First-principles data

Within B1WC, Pt₃S₃Se₅Ti [Cm, No. 8] is found to have a calculated largest E_g near the Fermi energy of 0.724 eV and a calculated E_gap (HOMO-LUMO) of 0.724 eV.

The (101̄0) face of MnNi₅ [P6̄2m, No. 189] (3.7 Å film) was studied in DFT-PBEsol, where its calculated bandgap energy equals 0.00 eV.